Within PBEsol on HSE06 geometries, the S$_{\mathrm{O}}$ defect in m-ZrO$_2$ (charge -1, spin 1/2, on the O site with 3 Zr at a mean 2.09 Å, about C1 symmetry, nucleus: Zr with 7 O at 2.03 to 2.32 Å, 4.0 Å from the atom with the most spin) (remark: hardly checked against measurements for such a metal; the orbital term is left out, and may be large; the isotropic part lacks core polarization) is found to have an anisotropic component (A∥ − A$_{iso}$)/2 of the ⁹¹Zr hyperfine tensor of 1.31 MHz.